First-principles data

At the r²SCAN+U+rVV10 level, V2ICl5 (P1) shows a V 3d electron count per atom (filled states) of 3.5, a mean energy of the filled vanadium 3d states measured from the valence band edge of -1.98 eV, an I 5p electron count per atom (filled states) of 5.2, a mean energy of the filled iodine 5p states measured from the valence band edge of -1.19 eV, a Cl 3p electron count per atom (filled states) of 5.4 and a mean energy of the filled chlorine 3p states measured from the valence band edge of -2.83 eV.
At the r²SCAN level, tetragonal Pd2YCa (P4/mmm) shows a ρλ product along the least favorable axis of 13.1 ×10⁻¹⁶ Ω m².
At the HSE06 level, trigonal Ba2BrF3 (P-3m1) shows a theoretical VBM–CBM gap of 6.70 eV.
According to r²SCAN, cubic UAlBa2S6 (Fm-3m) has an E(VB) − E(VB−1) in the spin channel of the valence-band maximum of 0.00 eV.
At the r²SCAN level, hexagonal Ni8LaSrB2 (P6/mmm) shows a width of the hyperbolic region of 0.00 eV and an interband ε_2 averaged over 800–2500 nm of 44.
At the r²SCAN level, monoclinic Rh2Ni2W (C2/m) shows an average volume per atom of 12.9 Å³/atom.
At the r²SCAN level, Li6TlIrO6 (R-3m) shows a Bader volume averaged over Li sites of 2.8 Å³, a Bader volume averaged over Tl sites of 24.2 Å³, a Bader volume averaged over Ir sites of 11.6 Å³ and a Bader volume averaged over O sites of 14.4 Å³.
According to r²SCAN, orthorhombic Zn3Rh4Fe (Pmmm) has an elastic shear modulus of 85.5 GPa, an E of 224 GPa, a ν of 0.31, a volumetric mass density of 10.3 g/cc, a hydrostatic bulk modulus of 199 GPa and an A_U of 0.62.